Calculated properties

## ordered HfZr0.5Ti1.5CN2 in Amm2
revTPSS results
remark: doubtful: the k-mesh, or the interpolation on it, may be too coarse
density of electronic states g(E) within roughly 0.4 eV on either side of the Fermi level: 0.310 states/eV per atom